First-principles data

crystal, case, theory, net μ_spin per cell [Bohr magnetons], maximum local spin moment [Bohr magnetons]
6H-silicon carbide, "molybdenum dopant on a silicon site (Mo_Si) (site 3 of 3), 1/24 substitution", optB88-vdW, 1.998, 1.451